crystal	symmetry	method	plasmonic quality factor −ε$_{1}$/ε$_{2}$ at 633 nm	reflectance at 633 nm [%]	imaginary part of the interband dielectric function averaged over 800–2500 nm	average 700–1350 nm optical absorption per particle volume for a small spherical nanoparticle in water [μm² per μm³]	average 400–700 nm optical absorption per particle volume for a small spherical nanoparticle in water [μm² per μm³]
Sr$_{5}$Rh$_{6}$O$_{18}$	Im-3	r²SCAN	0.00	23	8.2	6.8	9.2